Computed values

Task: estimate the r2SCANh result for CuBeO$_{2}$ (P4$_{2}$/mmc).
Answer: maximum local moment m$_{max}$ 0.68 μB, saturation magnetic polarisation J$_{s}$ 0.00 T and min(E$_{non}$-FM) − E$_{FM}$ -8 meV per magnetic atom

Q: What does isotropic Eliashberg theory in PBEsol give for AlB2-type tantalum diboride?
A: The superconducting critical temperature T$_{c}$ from the isotropic Eliashberg equations is 11.2 K.

Task: estimate the QSGW with the vertex result for GeSeS (Pmm2).
Answer: E$_{g}$ (QSGW with vertex corrections) 1.53 eV and vertex-corrected QSGW direct band gap 1.53 eV

Task: estimate the r2SCAN+U result for AcVO$_{4}$ (P2$_{1}$/c) (temperature: 600).
Answer: largest principal value of the r2SCAN+U BTE lattice thermal conductivity tensor at 600 K 1.68 W m⁻¹ K⁻¹, r2SCAN+U BTE mean phonon thermal conductivity at 600 K neglecting phonon-isotope scattering 1.45 W m⁻¹ K⁻¹, four-phonon contribution to the total scattering rate of heat-carrying phonons at 600 K (BTE, r2SCAN+U) 13.7 %, Λ$_{50}$ (r2SCAN+U phonon BTE, 600 K) 8.5 nm, lattice thermal conductivity along the a axis at 600 K from the Boltzmann transport equation with r2SCAN+U 1.32 W m⁻¹ K⁻¹ and lattice thermal conductivity along the b axis at 600 K (BTE, r2SCAN+U) 1.36 W m⁻¹ K⁻¹

Q: What does r²SCAN give for ScZrTiB$_{6}$ (P-6m2) (spin-orbit: if heavy)?
A: The phonon-limited resistivity at room temperature along the most conductive direction (r2SCAN, with any spin-orbit correction) is 6.71 uOhm cm, the ρ$_{max}$/ρ$_{min}$ over directions (r2SCAN, SOC-corrected where applicable) is 1.26, the r2SCAN Ziman electron-phonon resistivity at 77 K, SOC-corrected where applicable is 0.25 uOhm cm, the temperature coefficient of the phonon-limited resistivity at room temperature (r2SCAN, with any spin-orbit correction) is 0.530 % per K, the electron Drude lifetime τ$_{D}$ at room temperature from r2SCAN, with spin–orbit correction if any is 26.8 fs and the plasma frequency ω$_{p}$ (r²SCAN, with any spin-orbit correction) is 5.04 eV.

Task: estimate the r2SCAN+rVV10 result for Sr4Bi3Te (Im-3m).
Answer: mean atomic volume 34.4 Å^3/atom

Task: estimate the r²SCAN result for ordered Hf$_{0.5}$Ti$_{0.5}$O$_{2}$ (I4$_{1}$/amd).
Answer: mean atomic volume 12.1 Å^3/atom

Task: estimate the r2SCAN+rVV10 result for marcasite-type RuTe2 (Pnnm).
Answer: magnetic moment 0.00 μ_B/atom